DFT results

La-substituted polar orthorhombic HfO2 with La on 6.25% of cation sites, having compensating vacancies on 1.56% and uncompensated vacancies on 1.56% of its O sites (zero stress, single Hf30La2O62 SQS, single domain, axis 1 ∥ long axis, axis 3 ∥ P (fluorite reference)) was studied in r2SCAN+rVV10 (remark: not checked against measurements), where its elastic constant C44 equals 93 GPa, its elastic constant C55 equals 86 GPa and its elastic constant C66 equals 120 GPa.